DFT results

Formula	Symmetry	Theory	Result
Sc$_{2}$V$_{4}$O$_{9}$	P2/c, monoclinic	r2SCAN+U	rms displacement along one axis at 298 K (Sc) 0.064 Å; rms displacement along one axis at 298 K (V) 0.060 Å; rms displacement along one axis at 298 K (O) 0.071 Å
AgMg2GaSe4	I-42m	r2SCAN+rVV10	rms displacement along one axis at 298 K (Ag) 0.172 Å; rms displacement along one axis at 298 K (Mg) 0.128 Å; rms displacement along one axis at 298 K (Ga) 0.112 Å; rms displacement along one axis at 298 K (Se) 0.119 Å